We ran DFT-PBEsol on the point defect Cr_Fe in FeLi2Br4 in Cmmm (1 out of 4) (remark: doubtful: the moment doesn't fit the electron count, so bands are partly filled on this k-mesh) and found that its total magnetization of the cell is 15.12 μ_B and its largest on-site spin moment is 3.416 μ_B.
When the point defect Se_Br (site 1 of 2) in CoSc7Br12 in R-3 (4.17% Se doping) is calculated with r2SCAN+rVV10, the total magnetization of the cell is 1 μ_B and the largest on-site spin moment is 0.257 μ_B.